Calculated properties

TiCo4Au (F-43m), Pt substituting for Au, 1 in 4 by r²SCAN (remark: doubtful: two programs disagree under PBEsol) => net spin moment of the cell 23.34 μB
TiIrCoSi (F-43m), Mg substituting for Ti, 12.5% Mg by r²SCAN (remark: not the ground state) => net spin moment of the cell 14 μB, largest spin moment on one atom 1.552 μB
cubic Sn₆SiO₈ (No. 216), Bi replacing Si, 1/4 substitution by r²SCAN (remark: doubtful) => net spin moment of the cell 1 μB
monoclinic Mn₂VSe₃ (No. 6), neutral Mn interstitial, supercell size: 24 atoms by HISS (remark: doubtful) => net spin moment of the cell 5 μB
orthorhombic ScNaP₂S₆ (No. 43), Ge replacing P, with 12.5% germanium by r²SCAN => net spin moment of the cell 1 μB, largest spin moment on one atom 0.089 μB
cubic Li₂O (No. 225), P replacing O, 1/16 substitution by DFT-LDA => net spin moment of the cell 1 μB, largest spin moment on one atom 0.442 μB
tetragonal MnCu₂GeS₄ (No. 121), Cd replacing Cu, 1/8 substitution by r²SCAN => net spin moment of the cell 19.01 μB, largest spin moment on one atom 4.232 μB
stannite ZnCu₂GeTe₄, vanadium replacing Zn, 1/5 substitution by HSE (remark: doubtful) => net spin moment of the cell 1 μB